DFT results

[r2SCAN] LuSi₂TaO₈ [I4̄], same cell size and shape as LaSi₂TaO₈: mean distance to the nearest neighbour = 1.753 Å, mean distance from the Lu site to its 8 nearest neighbours = 2.369 Å
[PBEsol] Li2SiSe2S [Cc]: volume = 21.3 Å³ per atom
[HSE06] Zn₂Ge₂P₂SbAs [P1]: lattice constant a = 5.690 Å, lattice constant b = 5.713 Å, lattice constant c = 6.845 Å, density = 4.890 g/cm³, mean distance to the nearest neighbour = 2.399 Å, shortest distance from Zn to its first shell of neighbours = 2.372 Å
[SevenNet-l3i5 (machine-learned potential)] Sc₄InGeC₂ [P6̄m2]: lowest optical phonon at the zone centre (negative if imaginary) = 61.54 cm⁻¹
[PBEsol] CaIr2SiP [I4mm]: density of states within about 0.2 eV of the Fermi level = 0.307 states/eV per atom, shear modulus (Hill average) = 101.8 GPa, Young's modulus (Hill average) = 253.0 GPa, elastic constant C11 = 314.5 GPa, elastic constant C12 = 134.0 GPa, elastic constant C13 = 86.28 GPa
[SevenNet-l3i5 (machine-learned potential)] HgSn₂ZnSe₄ [C2/m] (remark: doubtful: it relaxed to a cell whose proportions differ from the given one's by over 8%): lowest optical phonon at the zone centre (negative if imaginary) = -65.24 cm⁻¹
[HSE06] Rb₂Li₂Cd₂Se₃S [C2]: theoretical smallest direct gap = 2.573 eV
[PBEsol] Hf₂WB₂ [P4/mbm], same cell size and shape as Ta₂WB₂: resistivity at 300 K = 11.0 μΩ cm
[r2SCAN] HfGeO4 [Pmn21]: lowest optical phonon at the zone centre (negative if imaginary) = -42.69 cm⁻¹, mean electronic relative permittivity = 4.684, long-wavelength refractive index (mean over directions) = 2.164
[HSE06] Cs₂YbCl₄ [I4/mmm], (001) plane strained biaxially by +0.75%: theoretical smallest direct gap = 2.775 eV, energy relative to the unstrained cell = 0.541 meV/atom, mean in-plane stress, positive in tension = 0.299 GPa
[r2SCAN] YCo2Ge2 [I4/mmm], +1.5% biaxial strain in the (001) plane: density of states within about 0.2 eV of the Fermi level = 0.641 states/eV per atom, energy relative to the unstrained cell = 5.209 meV/atom, mean in-plane stress, positive in tension = 3.284 GPa
[HSE06] GaAl₂As₃ [I4̄m2], same cell size and shape as GaAl₂P₃: theoretical band gap = 1.87 eV
[PBEsol] IrAl₅ [I4/mcm]: volume = 16.5 Å³ per atom
[HSE06] Pd₂CuGa [P4/mmm]: elastic constant C33 = 196.6 GPa, elastic constant C44 = 83.68 GPa, Poisson's ratio (Hill average) = 0.325, longitudinal speed of sound in a polycrystal = 4.835 km/s, transverse speed of sound in a polycrystal = 2.464 km/s, elastic Debye temperature = 341.9 K
[SOGGA] RhNiP [F4̄3m]: volume = 12.6 Å³ per atom
[r2SCAN+D3(BJ)] AsSeBr [P21/m], on the lattice of AsSeCl: theoretical smallest direct gap = 1.202 eV